formula; symmetry; system; theory; remark; result
gas-phase protolysis Pt(acac)2 + (CH3)2NNH2 → Pt(CH3N(CH3)NH)(acac) + Hacac; -; Hacac: acetylacetone (enol), acac: acetylacetonate; r2SCAN-D4//ωB97X-D3(BJ); the same calculation in ωB97M-V missed its lab check on transition metals' reaction enthalpies; reaction enthalpy at 298 K 56.4 kJ/mol
P on Si's site with added H near the interface of nitrided SiO2 on the polar faces of 4H-SiC; -; 0.7 Å into the 4H-SiC from interface 1, the Si face, (0001), of 4H-SiC against nitrided SiO2; HISS; "one site in one model; not checked against measurements"; "binding energy (positive if bound) relative to a free H atom (Fermi level at the VBM of 4H-SiC) 3.52 eV; binding energy (positive if bound) relative to a free H atom (Fermi level at mid-gap of 4H-SiC) 2.65 eV; binding energy (positive if bound) relative to a free H atom (Fermi level at the CBM of 4H-SiC) 4.49 eV"
intact Hf–O bond close to the HfO2/Ge(001) interface; -; 1.8 Å into the amorphous HfO2 from interface 1, the upper (001) face of Ge against HfO2, total charge 0, reaction: among the atoms of Hf-O + H2O, a step that breaks Ge-Ge, O-Hf, O-Hf, Hf-O and O-H and forms Ge-O, Hf-O, Hf-O and O-H; r2SCAN; "one path at one site in one model; a more direct path may be much lower; an end point may not be fully relaxed; r2SCAN's zero-point terms may not suit the hybrids; not checked against measurements"; energy of the transition state relative to the neutral site alone and H2O in the gas 0.85 eV
protolytic elimination of CH4 from Pt(CH3)Cl(CO)2 + HCl to form PtCl2(CO)2 in the gas phase; -; -; transition-state theory with Eckart tunneling on ωB97M-V//ωB97X-D3(BJ); this method missed its lab check on rates; "log10 of the rate constant in cm³ molecule⁻¹ s⁻¹ (100 °C, high-pressure limit) -31.6; log10 of the rate constant in cm³ molecule⁻¹ s⁻¹ (200 °C, high-pressure limit) -27.7; log10 of the rate constant in cm³ molecule⁻¹ s⁻¹ (300 °C, high-pressure limit) -25.1; log10 of the rate constant in cm³ molecule⁻¹ s⁻¹ (400 °C, high-pressure limit) -23.3"
(2×1) phase of H-covered Si(001); -; "band of the Ge-B stretch of BH2 bonded to two Ge (the lower in wavenumber of 2 such; one mode per cell) at the reacting site after the step BH3(g) + H* → BH2* + H2(g) (at a surface Ge atom next to Ge), 2.4 nm² cell"; r2SCAN+rVV10; "not checked against measurements; the product may have lower forms"; infrared intensity (per cell, field normal to the surface) 0.0 km/mol
bare molybdenum (110) substrate; -; gain peak (mostly the C-H stretch of CH3 bonded to Mo and Si) in the infrared difference spectrum (after less before, reacting groups only, field normal to the surface, 20 cm-1 line width) of the step SiHMe3 → SiMe3* + H*, 1.1 nm² cell; r2SCAN+rVV10; "not checked against measurements; the product may have lower forms"; infrared intensity gained (per cell, as that of one line of the same height) 5.9 km/mol
ordered Mg0.5Zn0.5O; Pmc2_1, no. 26; Pb replacing Zn (Pb_Zn), an ordered alloy; r2SCAN with HSE06 band edges; "spin-orbit coupling matters here, and is left out; the host's gap may be too narrow"; "transition level above valence band (+1/0) 2.06 eV; transition level below conduction band (+1/0) 1.81 eV"
amorphous In-Ga-Zn oxide (In:Ga:Zn = 5:1:3); -; "O atom (bonded to 1 In, 1 Ga and 2 Zn; 2.88 Å from the defect) at interstitial H (charge -1; as H on metal; nearest metals In at 1.8 Å, In at 2.0 Å, Zn at 2.5 Å, Zn at 2.7 Å and In at 2.9 Å)"; LAK on r2SCAN geometries; "such values missed their lab check; a learned potential made the glass; usually not the lowest form at this charge"; quadrupole coupling C_Q of ¹⁷O -1.49 MHz
4H-SiC; P63mc; Ge on Si's site next to O on C's site, 4H polytype, charge +1, spin 1/2, on the hexagonal site of C and the quasi-cubic site of Si, about Cs symmetry, nucleus: C with 4 Si at 1.87 to 1.89 Å, 4.64 Å from the atom with the most spin; DD-PBE0 on HSE06 geometries; -; "isotropic ¹³C hyperfine coupling a 17.6 MHz; axial ¹³C hyperfine coupling b (A∥ = a + 2b) 1.69 MHz; net spin on the atom (in its Voronoi cell) 0.018 electrons"
bare copper (100) substrate; -; band of the Cu-O stretch of O bonded to Cu and Mo (one mode per cell) at the reacting site after the step MoO2Cl2 → MoO2Cl* + Cl*, 1.0 nm² cell; rev-vdW-DF2; the product may have lower forms; mean length of the stretching bonds 2.041 Å
the gas-phase dissociation PCl2(hmds)⁻ → PCl2 + hmds⁻; -; hmds: bis(trimethylsilyl)amido; ωB97M-V//ωB97X-D3(BJ); not checked against measurements; dissociation energy at 0 K 2.21 eV
ceria (cerium(IV) oxide); Fm-3m, no. 225; vanadium replacing Ce; DD-RSH-CAM; "less sure for a partly filled d or f shell; r2SCAN misplaces the host's 4f levels; this method missed its lab check"; "transition level above valence band (+2/+1) 1.09 eV; transition level below conduction band (+2/+1) 4.05 eV; transition level above valence band (+1/-1) 3.06 eV; transition level below conduction band (+1/-1) 2.07 eV"